First-principles data

According to RPBE, an ordered alloy with selenium at a site fraction x = 1/16 on the silicon sublattice of Si (silicon) (Fd$\bar{3}$m) (cell formula Si$_{15}$Se, SG F$\bar{4}$3m, charge 0) has a mean lattice parameter ⟨a⟩ (host-cell basis) of 5.526 Å.

According to HISS, Al_In near the a-HfO$_2$/a-In$_3$GaZn$_2$O$_8$ interface (1.5 Å into the a-In$_3$GaZn$_2$O$_8$ from interface 1) (remark: one site in one model; a metastable level in HSE06; the same calculation in HSE06 missed its lab check) has a thermodynamic transition level ε(+1/0) relative to the valence band maximum of amorphous In$_3$GaZn$_2$O$_8$ of 1.02 eV.

According to PBEsol ΔSCF on r²SCAN+rVV10 geometries, a surface Mg atom (bonded to 5 O, and to N of the adsorbate; 0.2 Å above the adsorbate-free surface's top heavy atom; one of 3 alike) beside intact adsorbed Hf(NMe2)4 on bare MgO (100) substrate (at a coverage of 0.71/nm²) (remark: its lab check passed, but had no case like this) has a Mg 2p3/2 CLS relative to the substrate component of 0.34 eV.

According to r2SCAN, wurtzite AlN co-doped with Mg (16.7% of cation sites) and Ti (16.7% of cation sites) ((0001) film, ε$_{xx}$ = ε$_{yy}$ = -2%, single SQS cell (Al$_{32}$Mg$_8$Ti$_8$N$_{48}$)) (remark: not checked against measurements) has a longitudinal acoustic velocity along c (open circuit) of 9.95 km s⁻¹.

According to HSE06 ΔSCF on r²SCAN+rVV10 geometries, a surface Zn atom (bonded to 5 O; 1.1 Å below the adsorbate-free surface's top heavy atom; one of 2 alike) beside intact adsorbed MeOH on hydroxylated wurtzite ZnO(0001), with 5.6 bridging OH per nm² (coverage 0.92 per nm²) (remark: the slab has an unscreened polarization field; the slab's own field lowers the top's lines by roughly 0.2 eV against the substrate's; a bond of the surface opens) has a Zn 2p3/2 CLS relative to the substrate component of 0.28 eV.

According to ωB97X-D3(BJ), the reactant complex of the gas-phase oxidative addition Mo(CH2CHCH2)Cp(CO) + SiH2Cl2 → MoH(CH2CHCH2)(SiHCl2)Cp(CO) (singlet state) has a Si–H distance (bond broken in the reaction) of 1.47 Å, a Mayer bond order (MBO) of the Si–H bond cleaved during the reaction of 0.94, a Mo–Si distance (bond formed in the reaction) of 3.42 Å, a Mayer bond order (MBO) of the Mo–Si bond created during the reaction of 0.08, a Mo–H distance (bond formed in the reaction) of 3.50 Å and a Mayer bond order (MBO) of the Mo–H bond created during the reaction of 0.00.

At the LDA level, Mg-substituted wurtzite ZnO (50% of all cation sites) with substitution limited to every second c-plane cation layer (stress-free Zn$_{24}$Mg$_{24}$O$_{48}$ supercell, lowest-barrier unconstrained polarization reversal pathway found in 48 f.u.) (remark: not checked against measurements; its saddle is one of uniform reversal) shows an energy barrier to polarisation reversal, ΔE$_b$ of 31.7 meV per formula unit.

At the optB86b-vdW on r²SCAN geometries level, a $\mathrm{V_{N}}^{0}$ center in TiAlN$_2$ (I4$_1$/amd) (chemically ordered alloy) (remark: not checked against measurements) shows an E$_{form}$ vs. N$_2$ of 3.96 eV.

At the PBEsol on rescaled r²SCAN geometries (VASP) level, Bi on Al's site at the coherent twin boundary on (111) in Al (Fm-3m) (remark: not checked against measurements) shows an E$_{seg}$ at the site nearest the fault plane, negative for binding of -0.126 eV.

According to r2SCAN, a $\mathrm{Na_{Ca}}$ center in fluorite calcium fluoride (lowest formation energy configuration for each q) (remark: not checked against measurements) has a relaxation volume in charge state +1 with the Fermi level at the valence band maximum of 4.5 Å3 and an Ω$_{rel}$ for q = +1 with E$_F$ at the conduction-band minimum of 15.3 Å3.

At the PBE0-D3(BJ)//ωB97X-D3(BJ) level, the gas-phase dissociation V(SH)3 → V(SH)2 + SH (remark: not checked against measurements) shows a bond dissociation energy D_0 of 2.90 eV.

According to harmonic transition-state theory on optB88-vdW//rev-vdW-DF2, WOCl$_4$* + Si* → WOCl$_3$* + SiCl* on W(110) (remark: the same calculation in rev-vdW-DF2 missed its lab check on barriers; the barrier may be far too high, as the path may not begin at the reactant's lowest pose) has a log₁₀(k$_1$/s⁻¹), forward step, per site with θ = 1 for each adsorbed reactant, T = 200 °C of 4.6, a log₁₀(k$_1$/s⁻¹), forward step, per site with θ = 1 for each adsorbed reactant, T = 300 °C of 6.1, a log₁₀(k$_1$/s⁻¹), forward step, per site with θ = 1 for each adsorbed reactant, T = 400 °C of 7.1 and a lg(k$_{rev}$/s⁻¹) at 300 °C, site-normalised, unit coverages of 0.6.